Calculated properties

Q: What does DFT (r2SCAN) give for WV₃ in Immm (remark: metallic, and in good metals electrons carry most of the heat)?
A: The B/G is 4.53, the longitudinal sound velocity vL is 5.34 km/s, the transverse acoustic velocity is 2.21 km/s, the average sound velocity is 2.50 km/s, the TD is 309 K and the κ_min is 0.94 W/mK.

Q: What does DFT (r2SCAN) give for BaRuSi in P4/nmm (remark: metallic, and in good metals electrons carry most of the heat)?
A: The B/G is 1.48, the longitudinal sound velocity vL is 3.12 km/s, the transverse acoustic velocity is 1.86 km/s, the average sound velocity is 2.06 km/s, the TD is 198 K and the κ_min is 0.40 W/mK.